Relaxed structures from a DFT study of F on N's site at the threading mixed (a+c) dislocation in GaN (P63mc)

They can include metastable forms and reference structures, such as a clean host or a free molecule. Learned potentials proposed many of the starting structures, and made any amorphous part.

The defect in the dipole's cell (FGa336N335, charge +1, net moment 1 μB), relaxed in r2SCAN:
672
Lattice="19.2073 -19.3712 2.4399 18.9034 19.3712 -3.2153 0 0 10.3674" pbc="T T T"
N 21.725 9.211 -1.765
N 17.004 11.969 -1.802
N 23.357 11.992 -1.78
N 20.202 11.975 -1.724
N 15.641 14.809 -1.687
N 18.805 14.757 -1.601
N 21.962 14.759 -1.608
Ga 28.036 7.459 -1.521
Ga 13.718 10.107 -1.488
Ga 15.311 7.267 -1.35
Ga 26.455 10.168 -1.375
N 20.657 17.537 -1.395
N 17.488 17.565 -1.382
Ga 26.611 4.72 -1.151
Ga 24.914 7.427 -1.211
Ga 16.922 10.096 -1.227
Ga 23.311 10.158 -1.172
Ga 15.401 12.916 -1.225
Ga 24.953 12.919 -1.176
Ga 18.558 7.339 -1.124
Ga 21.762 7.386 -1.083
Ga 20.134 10.125 -1.123
Ga 18.616 12.888 -1.076
Ga 21.802 12.905 -1.063
Ga 23.5 4.653 -0.958
Ga 20.33 4.611 -0.92
Ga 17.249 15.686 -0.923
Ga 20.414 15.672 -0.896
Ga 28.573 2.081 -0.824
Ga 22.278 1.872 -0.663
Ga 25.429 1.93 -0.739
Ga 19.113 18.452 -0.672
Ga 35.353 0.972 -0.598
Ga 32.222 1.219 -0.59
Ga 19.125 1.825 -0.639
Ga 27.279 -0.771 -0.44
N 32.553 4.759 -0.393
N 7.084 4.648 -0.268
Ga 12.846 0.542 -0.127
Ga 34.164 3.768 -0.114
N 10.36 4.581 -0.095
Ga 9.885 0.847 0.039
N 8.864 7.402 -0.047
Ga 3.58 0.924 0.071
Ga 6.74 0.918 0.053
N 10.53 10.209 0.133
Ga 16.774 -3.799 0.3
Ga 5.449 3.701 0.275
Ga 8.658 3.669 0.345
N 29.552 4.799 0.253
N 12.124 7.32 0.253
N 13.734 4.401 0.429
N 27.979 7.474 0.417
N 31.84 -4.6 0.518
Ga 7.21 6.474 0.464
N 13.75 10.133 0.489
Ga 11.931 3.576 0.573
N 15.34 7.265 0.623
N 26.41 10.187 0.568
N 12.2 -4.771 0.718
Ga 31.18 4.07 0.715
Ga 10.428 6.414 0.663
N 24.893 7.42 0.735
N 16.935 10.106 0.739
N 15.408 12.941 0.75
Ga 15.391 -6.588 0.819
N 26.591 4.692 0.791
N 18.572 7.324 0.839
N 20.128 10.13 0.833
N 23.287 10.167 0.778
N 24.905 12.95 0.772
N 10.645 -7.437 0.876
Ga 31.394 -6.397 0.903
N 17.125 4.499 0.931
Ga 29.604 6.613 0.868
N 21.762 7.375 0.87
Ga 12.086 9.194 0.914
N 18.6 12.91 0.885
N 21.769 12.929 0.89
N 20.355 4.58 1.039
N 23.513 4.628 0.992
Ga 13.678 6.283 1.048
N 17.206 15.721 1.039
N 33.516 -1.704 1.066
N 28.637 2.009 1.117
Ga 28.021 9.279 1.05
N 20.366 15.707 1.059
N 7.559 -7.385 1.235
Ga 13.84 -4.058 1.176
N 25.468 1.891 1.218
Ga 15.302 9.144 1.241
Ga 13.757 11.973 1.189
Ga 12.277 -6.581 1.325
N 9.232 -4.664 1.267
N 30.287 -0.542 1.342
N 32.237 1.308 1.333
N 15.998 1.643 1.345
N 19.153 1.781 1.319
N 22.311 1.838 1.294
Ga 26.502 6.537 1.297
Ga 24.886 9.251 1.339
N 19.068 18.493 1.281
Ga 33.263 -3.606 1.381
N 35.359 1.017 1.36
Ga 28.186 3.836 1.382
Ga 16.961 6.388 1.422
Ga 18.53 9.187 1.434
Ga 16.975 11.958 1.416
Ga 10.695 -9.236 1.49
N 6.179 -4.606 1.506
N 27.298 -0.804 1.494
Ga 23.371 6.483 1.51
Ga 21.729 9.222 1.466
Ga 20.186 11.968 1.503
Ga 23.358 11.991 1.455
Ga 15.572 14.77 1.516
N 11.201 -1.981 1.561
N 21.048 -0.961 1.628
N 24.194 -0.913 1.57
Ga 15.582 3.516 1.578
Ga 20.194 6.447 1.552
Ga 18.768 14.735 1.622
Ga 21.939 14.745 1.624
N 8.067 -1.845 1.691
N 14.752 -1.363 1.694
N 17.881 -1.054 1.704
Ga 18.799 3.651 1.736
Ga 21.986 3.702 1.749
Ga 25.122 3.746 1.651
Ga 9.171 -6.501 1.777
Ga 10.834 -3.819 1.847
N 29.278 -3.492 1.798
N 4.914 -1.828 1.779
Ga 35.165 -0.869 1.794
N 12.826 0.575 1.803
N 34.138 3.849 1.819
Ga 17.467 17.534 1.84
Ga 20.631 17.515 1.832
N 22.977 -3.707 1.897
N 26.137 -3.659 1.898
Ga 32.107 -0.635 1.864
Ga 27.121 1.062 1.928
N 19.841 -3.749 1.991
N 3.604 0.948 2.026
N 6.764 0.946 2.007
N 9.899 0.89 1.991
Ga 23.941 0.961 1.998
Ga 30.341 1.42 1.974
N 23.072 -14.722 2.133
N 24.798 -6.461 2.131
Ga 7.781 -3.703 2.141
Ga 28.961 -1.667 2.14
Ga 17.653 0.833 2.09
Ga 20.784 0.914 2.051
Ga 33.844 1.995 2.146
N 19.899 -14.724 2.198
N 23.262 -9.228 2.247
N 21.607 -6.491 2.161
N 16.753 -3.882 2.236
Ga 14.647 0.581 2.244
N 5.474 3.726 2.233
N 21.626 -11.983 2.267
N 24.827 -11.966 2.255
N 20.084 -9.254 2.345
N 26.484 -9.194 2.317
N 28.052 -6.4 2.294
Ga 4.659 -3.687 2.275
Ga 22.674 -1.835 2.335
Ga 25.825 -1.775 2.285
N 8.689 3.707 2.307
N 16.773 -14.67 2.384
N 18.467 -11.978 2.425
N 18.462 -6.543 2.352
Ga 19.526 -1.883 2.413
Ga 12.874 -1.395 2.402
Ga 9.711 -0.997 2.39
N 7.234 6.496 2.424
Ga 16.374 -2.036 2.519
Ga 3.37 -0.918 2.514
Ga 6.535 -0.924 2.465
N 11.963 3.606 2.531
N 31.069 3.767 2.53
Ga 19.623 -18.45 2.552
N 16.93 -9.264 2.605
Ga 24.6 -4.585 2.607
Ga 27.862 -4.469 2.614
N 10.464 6.44 2.629
Ga 21.48 -15.682 2.736
N 15.328 -11.947 2.74
Ga 21.45 -4.626 2.654
Ga 11.564 1.706 2.722
Ga 8.39 1.825 2.737
Ga 5.221 1.857 2.727
Ga 18.338 -15.678 2.847
Ga 23.221 -7.374 2.816
N 15.333 -6.563 2.757
Ga 18.365 -4.688 2.836
Ga 2.055 1.849 2.753
N 29.543 6.55 2.803
Ga 20.06 -12.921 2.941
Ga 23.222 -12.906 2.856
Ga 21.689 -10.156 2.928
Ga 24.869 -10.123 2.906
Ga 20.074 -7.416 2.93
Ga 26.429 -7.318 2.872
N 31.404 -6.403 2.86
Ga 32.68 4.693 2.851
N 12.114 9.209 2.888
Ga 28.082 -10.11 3.05
N 13.784 -9.243 2.999
N 13.721 -3.776 2.994
Ga 7.103 4.62 2.954
N 13.733 6.303 3.026
N 27.971 9.248 2.99
Ga 18.545 -10.17 3.107
Ga 10.362 4.538 3.117
Ga 16.934 -12.895 3.172
N 12.201 -11.898 3.185
Ga 16.959 -7.445 3.219
Ga 29.677 -7.285 3.193
N 26.45 6.489 3.24
Ga 8.849 7.386 3.17
N 15.312 9.176 3.211
N 13.71 12.092 3.154
N 12.214 -6.526 3.264
Ga 15.307 -4.724 3.315
N 28.098 3.736 3.322
N 24.858 9.232 3.285
Ga 10.48 10.202 3.349
Ga 15.409 -10.149 3.434
N 10.638 -9.207 3.43
N 33.24 -3.573 3.351
N 16.98 6.381 3.386
N 18.535 9.192 3.394
N 21.72 9.213 3.419
N 16.972 11.992 3.383
N 23.352 11.993 3.404
N 15.533 3.524 3.522
Ga 29.685 4.758 3.474
N 20.183 6.426 3.508
N 23.34 6.45 3.46
Ga 12.079 7.303 3.462
N 20.19 11.98 3.46
N 15.537 14.836 3.489
Ga 13.825 -12.81 3.578
Ga 31.673 -4.636 3.587
N 25.064 3.69 3.597
N 18.777 14.759 3.582
N 21.952 14.76 3.577
Ga 13.836 -7.446 3.659
N 9.109 -6.46 3.72
N 35.131 -0.833 3.745
N 18.762 3.623 3.694
N 21.941 3.659 3.702
Ga 13.759 4.42 3.66
Ga 28.037 7.458 3.659
Ga 13.681 10.163 3.699
N 10.737 -3.735 3.781
N 32.111 -0.617 3.789
Ga 15.299 7.287 3.833
Ga 26.454 10.168 3.808
N 20.655 17.537 3.788
N 17.487 17.57 3.799
Ga 12.266 -10.107 3.857
N 27.078 1.004 3.89
N 30.283 1.294 3.914
Ga 12.349 -4.726 3.964
N 17.607 0.792 4.039
N 20.736 0.865 4.004
N 23.89 0.908 3.955
Ga 26.616 4.719 4.029
Ga 24.914 7.426 3.973
Ga 16.909 10.111 3.956
Ga 23.309 10.158 4.012
Ga 15.363 12.937 3.971
Ga 24.951 12.919 4.008
Ga 10.711 -7.414 4.121
N 7.711 -3.653 4.086
N 28.9 -1.739 4.098
N 33.823 2.067 4.1
Ga 17.078 4.554 4.143
Ga 18.552 7.346 4.059
Ga 21.76 7.387 4.1
Ga 20.129 10.128 4.061
Ga 18.602 12.89 4.111
Ga 21.796 12.905 4.121
N 4.602 -3.646 4.225
N 25.783 -1.83 4.243
N 14.61 0.552 4.176
Ga 23.502 4.653 4.225
N 22.628 -1.885 4.289
Ga 33.494 -1.752 4.288
N 12.82 -1.322 4.337
N 9.651 -0.944 4.349
Ga 20.329 4.613 4.263
Ga 17.233 15.7 4.265
Ga 20.404 15.673 4.288
N 19.478 -1.938 4.367
N 6.475 -0.876 4.42
Ga 25.44 1.929 4.441
Ga 28.612 2.077 4.357
N 19.64 -18.421 4.508
Ga 7.585 -7.383 4.477
Ga 9.262 -4.688 4.511
N 16.374 -2.115 4.468
N 3.316 -0.876 4.468
Ga 19.125 1.827 4.544
Ga 22.282 1.873 4.52
Ga 19.116 18.454 4.513
N 21.405 -4.668 4.605
N 24.585 -4.62 4.565
N 27.857 -4.519 4.627
Ga 30.325 -0.599 4.573
Ga 35.341 0.961 4.575
Ga 32.175 1.223 4.557
Ga 15.976 1.719 4.567
N 21.497 -15.659 4.689
Ga 6.171 -4.62 4.743
Ga 27.308 -0.781 4.71
N 11.5 1.792 4.679
N 2.004 1.889 4.707
N 5.176 1.898 4.681
N 8.35 1.875 4.693
N 18.342 -15.649 4.796
N 23.232 -12.888 4.81
N 23.201 -7.389 4.772
N 26.433 -7.331 4.837
N 18.29 -4.745 4.779
Ga 11.149 -2.069 4.796
Ga 24.175 -0.875 4.798
N 32.603 4.814 4.784
N 20.053 -12.906 4.89
N 21.676 -10.154 4.879
N 24.877 -10.117 4.864
N 20.03 -7.436 4.877
Ga 8.036 -1.878 4.918
Ga 14.725 -1.281 4.932
Ga 17.862 -0.991 4.927
Ga 21.026 -0.92 4.855
N 7.085 4.65 4.916
N 28.108 -10.105 5.017
Ga 29.412 -3.435 5.03
Ga 4.886 -1.849 5.008
N 16.906 -12.872 5.113
N 18.511 -10.169 5.051
Ga 22.962 -3.671 5.119
Ga 26.151 -3.62 5.084
Ga 12.846 0.542 5.057
Ga 34.171 3.767 5.064
N 10.36 4.584 5.089
N 8.867 7.41 5.138
N 16.891 -7.475 5.161
N 29.699 -7.287 5.163
Ga 19.831 -3.708 5.224
Ga 9.885 0.847 5.223
Ga 6.74 0.918 5.237
Ga 18.101 -17.511 5.264
N 15.189 -4.815 5.252
Ga 3.579 0.924 5.255
N 10.533 10.238 5.325
Ga 19.954 -14.758 5.433
Ga 23.109 -14.749 5.362
N 15.355 -10.162 5.374
Ga 21.604 -6.463 5.393
Ga 24.778 -6.428 5.358
N 31.109 -4.377 5.373
N 29.533 4.832 5.417
N 12.123 7.331 5.436
N 13.764 -12.841 5.516
Ga 21.657 -11.992 5.5
Ga 24.837 -11.974 5.48
Ga 23.266 -9.216 5.476
Ga 26.468 -9.185 5.531
Ga 28.009 -6.356 5.478
Ga 16.776 -3.797 5.483
Ga 5.45 3.701 5.459
Ga 8.659 3.67 5.529
Ga 16.857 -14.716 5.626
Ga 20.112 -9.242 5.581
N 13.762 -7.481 5.598
Ga 18.483 -6.511 5.592
N 13.731 4.406 5.611
Ga 7.213 6.477 5.648
N 27.972 7.486 5.6
Ga 18.523 -11.992 5.665
N 13.738 10.172 5.666
N 12.203 -10.136 5.796
Ga 16.982 -9.268 5.846
Ga 11.931 3.577 5.756
Ga 31.196 4.2 5.825
Ga 10.43 6.418 5.846
N 15.335 7.277 5.804
N 26.407 10.191 5.752
N 12.2 -4.771 5.901
N 24.891 7.422 5.918
N 16.932 10.115 5.92
N 15.41 12.965 5.934
Ga 15.403 -11.971 5.979
Ga 15.392 -6.587 6.002
Ga 31.236 -6.262 6.03
N 26.588 4.698 5.971
Ga 29.598 6.638 6.048
N 18.57 7.327 6.021
N 20.126 10.132 6.016
N 23.285 10.168 5.961
N 24.904 12.952 5.956
N 10.645 -7.435 6.059
N 17.123 4.503 6.113
N 21.761 7.376 6.053
Ga 12.09 9.207 6.097
N 18.599 12.914 6.069
N 21.768 12.93 6.074
Ga 13.844 -9.268 6.242
N 33.529 -1.633 6.247
N 20.355 4.581 6.222
N 23.513 4.629 6.175
Ga 13.678 6.288 6.231
Ga 28.018 9.288 6.235
N 17.203 15.729 6.216
N 20.365 15.709 6.241
N 28.704 2.019 6.319
Ga 12.274 -11.928 6.427
N 7.557 -7.385 6.419
Ga 13.84 -4.058 6.358
N 30.407 -1.079 6.392
N 25.48 1.898 6.398
Ga 15.296 9.16 6.419
Ga 13.738 12.032 6.353
Ga 12.276 -6.581 6.509
N 9.231 -4.664 6.45
N 35.36 1.025 6.535
N 32.181 1.28 6.514
N 15.999 1.644 6.527
N 19.154 1.783 6.502
N 22.317 1.839 6.477
Ga 26.5 6.542 6.48
Ga 24.884 9.253 6.522
N 19.068 18.495 6.466
Ga 28.186 3.853 6.55
Ga 16.959 6.393 6.603
Ga 18.527 9.19 6.617
Ga 21.728 9.223 6.65
Ga 16.972 11.965 6.601
Ga 23.357 11.992 6.638
Ga 10.694 -9.235 6.672
N 6.176 -4.605 6.69
Ga 33.317 -3.467 6.659
N 11.201 -1.981 6.745
N 27.294 -0.786 6.663
Ga 20.193 6.448 6.735
Ga 23.37 6.485 6.693
Ga 20.185 11.97 6.687
Ga 15.567 14.78 6.727
N 21.049 -0.958 6.81
N 24.198 -0.911 6.753
Ga 15.585 3.517 6.764
Ga 25.121 3.752 6.834
Ga 18.766 14.739 6.808
Ga 21.938 14.746 6.807
N 8.066 -1.845 6.875
N 14.753 -1.361 6.878
N 17.882 -1.052 6.887
Ga 18.799 3.653 6.919
Ga 21.986 3.703 6.932
Ga 9.169 -6.5 6.961
Ga 10.833 -3.819 7.03
F 28.931 -3.454 7.035
N 4.912 -1.828 6.962
Ga 35.182 -0.846 6.984
N 12.827 0.574 6.986
N 34.125 3.83 6.999
Ga 17.466 17.537 7.028
Ga 20.631 17.516 7.017
N 22.966 -3.701 7.074
N 26.116 -3.658 7.058
Ga 32.056 -0.625 7.076
Ga 27.138 1.097 7.102
N 18.047 -17.465 7.218
N 19.84 -3.746 7.174
N 3.603 0.947 7.21
N 6.764 0.946 7.191
N 9.899 0.889 7.174
Ga 20.786 0.916 7.234
Ga 23.948 0.965 7.181
N 23.072 -14.723 7.316
N 21.608 -6.489 7.345
N 24.801 -6.456 7.32
Ga 7.779 -3.703 7.325
Ga 17.654 0.835 7.273
Ga 30.479 1.879 7.286
Ga 33.838 1.972 7.313
N 19.9 -14.725 7.382
N 24.828 -11.967 7.438
N 23.264 -9.228 7.43
N 16.753 -3.88 7.419
Ga 28.934 -1.427 7.395
Ga 14.648 0.581 7.427
N 5.473 3.726 7.417
N 21.628 -11.983 7.451
N 20.087 -9.252 7.529
N 26.486 -9.202 7.495
N 18.464 -6.539 7.536
N 28.047 -6.393 7.454
Ga 4.655 -3.687 7.458
Ga 22.671 -1.829 7.519
Ga 25.817 -1.765 7.47
N 8.689 3.706 7.491
N 16.78 -14.669 7.57
N 18.472 -11.976 7.609
Ga 19.526 -1.88 7.596
Ga 12.874 -1.396 7.585
Ga 9.711 -0.997 7.574
Ga 6.534 -0.924 7.649
N 31.041 3.78 7.641
N 7.235 6.497 7.608
Ga 19.619 -18.451 7.735
Ga 16.375 -2.034 7.702
Ga 3.369 -0.919 7.698
N 11.963 3.603 7.714
N 16.937 -9.256 7.788
Ga 21.442 -4.624 7.839
Ga 24.559 -4.58 7.789
N 10.465 6.435 7.812
Ga 21.48 -15.683 7.92
N 15.346 -11.927 7.921
N 15.335 -6.56 7.941
Ga 27.578 -4.607 7.911
Ga 11.563 1.705 7.905
Ga 2.055 1.85 7.937
Ga 8.389 1.824 7.921
Ga 5.221 1.856 7.91
Ga 18.34 -15.682 8.03
Ga 23.223 -12.907 8.04
Ga 23.219 -7.375 8.002
N 31.392 -6.245 8.019
Ga 18.364 -4.685 8.02
Ga 32.685 4.666 8.047
N 29.544 6.545 7.986
Ga 20.062 -12.922 8.124
Ga 21.69 -10.156 8.112
Ga 24.868 -10.127 8.09
Ga 20.075 -7.415 8.114
Ga 26.423 -7.349 8.057
Ga 7.103 4.62 8.137
N 12.126 9.193 8.07
Ga 28.091 -10.101 8.237
N 13.788 -9.238 8.182
N 13.721 -3.774 8.176
N 13.737 6.294 8.209
N 27.973 9.247 8.174
Ga 18.548 -10.168 8.29
Ga 10.361 4.535 8.301
N 13.8 11.976 8.323
Ga 16.939 -12.893 8.355
N 12.208 -11.889 8.37
Ga 16.962 -7.44 8.403
Ga 29.721 -7.241 8.381
N 12.214 -6.524 8.448
N 26.45 6.489 8.424
Ga 8.852 7.386 8.353
N 15.341 9.138 8.389
Ga 15.307 -4.721 8.499
N 28.095 3.743 8.496
N 24.86 9.232 8.468
Ga 10.498 10.198 8.528
Ga 15.417 -10.136 8.619
N 10.638 -9.203 8.613
N 33.236 -3.521 8.561
N 16.989 6.368 8.569
N 23.341 6.45 8.643
Ga 12.081 7.292 8.645
N 18.547 9.182 8.577
N 15.535 3.52 8.707
Ga 29.668 4.773 8.69
N 20.187 6.422 8.691
Ga 13.849 -12.771 8.765
Ga 13.838 -7.442 8.842
N 25.062 3.691 8.78
Ga 13.759 4.413 8.843
N 9.109 -6.459 8.904
N 35.136 -0.815 8.935
N 18.764 3.619 8.878
N 21.941 3.658 8.885
Ga 12.268 -10.097 9.04
Ga 31.583 -4.479 9.028
N 10.736 -3.734 8.965
N 32.089 -0.598 9.009
Ga 12.35 -4.724 9.148
N 23.884 0.908 9.136
N 27.059 1.002 9.057
N 30.294 1.36 9.118
N 17.606 0.79 9.223
N 20.734 0.864 9.187
Ga 10.712 -7.411 9.304
N 7.711 -3.653 9.27
N 28.895 -1.691 9.281
N 33.838 2.07 9.264
Ga 17.083 4.547 9.328
N 4.601 -3.646 9.408
N 25.773 -1.833 9.42
N 14.61 0.551 9.36
N 22.623 -1.888 9.472
Ga 33.5 -1.726 9.483
N 12.82 -1.322 9.52
N 9.65 -0.944 9.533
N 19.475 -1.939 9.55
N 6.474 -0.876 9.604
N 19.638 -18.42 9.691
Ga 7.584 -7.381 9.661
Ga 9.261 -4.687 9.695
N 24.566 -4.62 9.746
N 16.372 -2.116 9.652
N 3.316 -0.876 9.651
N 21.398 -4.67 9.789
N 27.76 -4.557 9.801
Ga 30.304 -0.537 9.795
Ga 15.976 1.717 9.751
N 21.495 -15.659 9.873
Ga 6.171 -4.619 9.927
N 11.5 1.791 9.862
N 2.006 1.89 9.89
N 5.176 1.897 9.865
N 8.35 1.874 9.877
N 18.339 -15.648 9.979
N 23.231 -12.889 9.994
N 24.878 -10.119 10.047
N 23.203 -7.391 9.956
N 26.445 -7.342 10.02
N 18.286 -4.748 9.964
Ga 11.149 -2.069 9.979
Ga 21.022 -0.921 10.04
Ga 24.166 -0.875 9.985
N 20.05 -12.906 10.074
N 21.676 -10.155 10.062
N 20.029 -7.438 10.061
Ga 8.036 -1.878 10.102
Ga 14.724 -1.282 10.116
Ga 17.86 -0.993 10.111
N 18.508 -10.173 10.235
N 28.116 -10.101 10.202
Ga 4.886 -1.849 10.192
N 16.898 -12.88 10.297
N 16.889 -7.48 10.346
Ga 22.949 -3.673 10.312
Ga 26.105 -3.608 10.323
Ga 29.34 -3.494 10.255
Ga 18.102 -17.507 10.449
N 29.757 -7.262 10.355
N 15.187 -4.817 10.435
Ga 19.826 -3.71 10.41
Ga 23.108 -14.749 10.546
Ga 24.782 -6.431 10.541
Ga 19.952 -14.758 10.617
N 15.35 -10.173 10.56
Ga 21.604 -6.465 10.577
N 13.752 -12.868 10.706
Ga 21.656 -11.993 10.684
Ga 24.837 -11.975 10.665
Ga 23.267 -9.218 10.661
Ga 26.47 -9.191 10.724
Ga 28.024 -6.381 10.702
Ga 16.848 -14.725 10.808
Ga 18.518 -11.997 10.848
Ga 20.11 -9.245 10.766
N 13.761 -7.483 10.782
Ga 18.482 -6.514 10.777
N 12.203 -10.14 10.979
Ga 16.978 -9.274 11.032
Ga 15.396 -11.983 11.168
Ga 13.843 -9.27 11.427
Ga 12.273 -11.929 11.615
N 18.054 -17.46 12.402
